Simulation summary

compound  symmetry  case  method  remark  result  expt.
CaCuO₂  P4/mmm, #123  +1.6% (110) biaxial strain  PET-OMat-S (machine-learned potential)  -  E_strained − E_unstrained 4.818 meV per atom; ⟨σ_∥⟩ (tension positive) 3.864 GPa  -
Cl₆Rb₃Y  R-3, #148  using the Rb₃LaCl₆ cell parameters  HISS  -  calculated direct band gap 7.105 eV  -
CuLuO₂  P6₃/mmc, #194  -  PBEsol+U  -  V/N 14.5 Å³/atom  -
Al6P2AsSb3  P3m1  -  TASK  -  hole effective mass m_h* harmonically averaged over directions 0.324 m₀  -
ordered Y₂Hf₀.₅Zr₀.₅N₃  C2/m, #12  -  r2SCAN  -  lowest ω_opt(Γ) (< 0 if imaginary) 122.1 1/cm  -
Al₃Ru₄W  I4/mmm, #139  uniaxial strain ∥ [100]: -0.75%  r²SCAN+D3(BJ)  -  density of states within about 0.2 eV of the Fermi energy 0.289 states/eV per atom; applied uniaxial stress (σ > 0 for tension) -2.764 GPa  -
Cl₆Na₂PbSn  R3, #146  -  WC  -  calculated direct band gap 3.313 eV  -
C₇Ge  P-43m, #215  -  PBEsol  -  average lattice thermal conductivity at 300 K 140.8 W m-1 K-1; average κ_L at 300 K (isotopically pure) 175.3 W m-1 K-1  -
Ba₂Cu₂Rh  R-3m, #166  -  PET-MAD-S 1.6 (machine-learned potential)  without LO-TO splitting  highest-frequency Γ mode without LO–TO splitting 207 1/cm  -
chromium ditelluride (CrTe₂)  Cmcm, #63  -  rVV10  -  V/N 26.1 Å³/atom  -
AlSbTeZn  R3m, #160  -  WC  -  electron band mass 0.09 m₀  -
Sc2Ge  P4/nmm  -  PBEsol  -  density of states within about 0.2 eV of the Fermi energy 0.802 states/eV per atom; G_VRH 54.07 GPa; aggregate Young's modulus Y (VRH) 133.4 GPa; elastic stiffness constant C11 124.1 GPa; elastic stiffness constant C12 60.49 GPa; elastic stiffness constant C13 45.77 GPa  -
1T-palladium ditelluride  -  uniaxial strain ∥ [0001]: -2.25%  AM05  -  calculated band-gap energy 0.00 eV  unstrained PdTe2 (C6, P-3m1): band gap 0 eV (a metal, no gap)
Al3PAsSb  C222  -1% uniaxial strain along [010]  PET-OMat-S (machine-learned potential)  -  E_strained − E_unstrained 0.533 meV per atom; applied uniaxial stress (σ > 0 for tension) -0.649 GPa  -
Cu₂S₂Se₂SiZn  Fmm2, #42  under 2 GPa  r2SCAN  -  V/N 19.0 Å³/atom  -
F₈MgNbO₂V  Cm, #8  uniaxial strain ∥ [100]: +2.4%  PBEsol+DMFT  -  maximum dynamically screened moment of a d shell in the paramagnetic state 0.000 μ_B; largest instantaneous d-shell magnetic moment 1.373 μ_B  -